formula	symmetry	case	functional	remark	result
NaTl-type LiZn	-	(111) facet, 14.0 Å thick film	PBEsol	-	average nearest-neighbor distance 2.596 Å; extent of the slab's atomic coordinates along the surface normal 13.36 Å; shortest interatomic distance 2.533 Å
Fe3Sn	-	film, in (0001) orientation,, thickness: approx. 8 Å	PBEsol	-	net magnetization 1.7 μB per atom
AlBNP	R3m, No. 160	neutral P self-interstitial, simulation box of 28 atoms	optB88-vdW	doubtful: the moment doesn't fit the electron count, so bands are partly filled on this k-mesh	M_tot per cell 0.774 μB; maximum local spin moment 0.234 μB
CaF2-type NiSi2	-	-	BLYP	doubtful	DOS within ~0.4 eV of E_F 0.252 states/eV per atom
Ga3Te2Se	-	2D sheet	r2SCAN	-	mixing enthalpy ΔH_mix with respect to GaTe and GaSe in the same 2D structure 10.22 meV atom⁻¹
Sc2Pd3Al3	P-4m2, No. 115	neutral Al-on-Pd antisite (next to 6 Al, 2 Pd and 4 Sc), 32-site supercell, all Δμ = 0 relative to the elemental phases	r2SCAN	doubtful: it includes the strain energy of another functional's geometry	energy of formation 0.3 eV
KFeF3	I4/mcm, No. 140	neutral K vacancy, simulation box of 30 atoms	LDA	-	DOS within ~0.4 eV of E_F 0.651 states/eV per atom; spin polarization ratio near the Fermi energy -99.97 %; M_tot per cell 25 μB; maximum local spin moment 3.775 μB
Ba2PdO3	Immm, No. 71	(100) facet, 3.9 Å thick film	r2SCAN	-	theoretical electronic band gap 0.8 eV
K2PbSiTe4	C2/m, No. 12	(010) facet, 4.2 Å thick film	PBE	-	average nearest-neighbor distance 2.874 Å; extent of the slab's atomic coordinates along the surface normal 3.452 Å; shortest interatomic distance 2.541 Å
In3GaSe3S3	P1	-	MACE-MPA-0 (machine-learned potential)	-	VRH shear modulus G 14.59 GPa; aggregate Young's modulus Y (VRH) 40.58 GPa; highest phonon frequency at q = 0 for the cell used in the calculation 293.6 cm^-1
rutile OsO2	-	(100) facet, 6.7 Å thick film	r²SCAN+rVV10	-	work function φ 5.5 eV
TaN	-	film, in (10-10) orientation,, thickness ≈ 7 Å, V substituted for the outermost Ta	r²SCAN+SOC	-	DOS within ~0.2 eV of E_F 0.489 states/eV per atom